First-principles data

formula, symmetry, case, method, formation energy [eV atom⁻¹]
hexagonal NbMoBe4C4, "P6_3/mmc, hexagonal", -, r2SCAN, -0.3
trigonal Mo3PoTe5, "P3, trigonal", no spin, r2SCAN+D4, -0.2
orthorhombic Ir2CoSi, "Pnma, orthorhombic", -, r2SCAN, -0.3
monoclinic Na2FeO3, "C2/c, monoclinic", -, r2SCAN, -1.7